First-principles data

MACE-MPA-0 (machine-learned potential) run on orthorhombic Cu1 Ga1 Se4 Zn2 (Amm2) finished: V/N = 23.3 Å³ per atom
PBEsol run on Cs2InBiBr6 (Fm-3m), -2% biaxial strain in the (001) plane finished: V/N = 38.2 Å³ per atom
HSE06 run on VTi2Si3C6 (P3m1), +2% uniaxial strain along [11-20] finished: N(E) within ~0.4 eV of E_F = 0.179 states/eV per atom
r2SCAN run on Ru3Ga2B2 (Cmmm), +2.4% uniaxial strain along [001] finished: N(E) within ~0.2 eV of E_F = 0.500 states/eV per atom, elastic strain energy = 5.801 meV per atom, σ_uniaxial (tensile > 0) = 5.169 GPa
LAK run on CSe2 (Cmce) (remark: doubtful: it includes the strain energy of another functional's geometry) finished: ΔH_f = 0.62 eV atom⁻¹
r2SCAN run on tetragonal As4 Ca1 Li2 Zr1 (P4mm) finished: a-axis lattice constant = 3.797 Å, length of lattice vector c = 10.59 Å, density = 4.839 g/cm^3, average nearest-neighbor distance = 2.682 Å, d_min(Ca–first shell) = 3.001 Å, distance from Ca to its farthest first-shell neighbor = 3.185 Å
rVV10 run on monoclinic Hg3 P8 Zn1 (C2/m), +1.5% biaxial strain in the (100) plane (remark: doubtful: a label or description may not fit the structure that was computed) finished: N(E) within ~0.4 eV of E_F = 0.173 states/eV per atom, elastic strain energy = 2.224 meV per atom, mean in-plane stress (negative in compression) = 1.117 GPa
PBEsol run on SnGeSi7C3 (Cm), -3% biaxial strain in the (001) plane finished: V/N = 14.9 Å³ per atom
r2SCAN run on cubic Co1 Ga1 Rh1 Ti1 (F-43m) (remark: not the ground state) finished: bulk modulus K = 192 GPa
r2SCAN run on monoclinic Co1 Si2 Ti1 Zr1 (C2/m) finished: mean bond length between the Ti site and its 10 nearest neighbours = 2.717 Å
r2SCAN run on orthorhombic Mo1 Ta1 V1 (Imma), +2.4% shear strain between [010] and [001] finished: N(E) within ~0.2 eV of E_F = 0.447 states/eV per atom, elastic strain energy = 2.336 meV per atom, shear stress = 1.966 GPa
HSE06 run on orthorhombic Ni1 O2 Sb1 (C222_1), spins ferromagnetic finished: magnetization M = 0.25 μB per atom